{"formula": "Zn3Mo2O9", "sg": "P21/m", "xc": "DFT-HSE06", "computed widest band gap in the vicinity of the Fermi level [eV]": 4.800, "computed E_LUMO − E_HOMO [eV]": 4.800}
{"formula": "Sr2ScNbO6", "sg": "C2/m", "case": "neutral Sr vacancy, 30-atom cell", "xc": "DFT-r2SCAN", "average outward movement of the atoms coordinating the defect site [angstrom]": 0.255, "largest displacement of a host atom [angstrom]": 0.299}
{"formula": "Zr2TiN2 (010) surface", "sg": "C2/m", "case": "9.2 Å thick film", "xc": "DFT-HSE06", "work function Φ [eV]": 3.35}
{"formula": "CdZn2S3", "sg": "R3m", "case": "gallium incorporated on the zinc sublattice (Ga_Zn) (site 1 of 2), 1/8 substitution", "xc": "B1WC", "remark": "doubtful", "net magnetic moment of the simulation cell (spin only) [μB]": 0.250, "maximum local spin moment [μB]": 0.070}